Simulation summary

When a neutral Cu interstitial in CuMn5S8 (space group F-43m) (28-atom cell) is calculated with DFT (PBEsol), the density of states within about 0.4 eV of the Fermi level is 0.646 states/eV per atom, the spin polarisation near the Fermi level is -28.38 %, the net spin moment of the cell is 10.29 μB and the largest spin moment on one atom is 3.070 μB.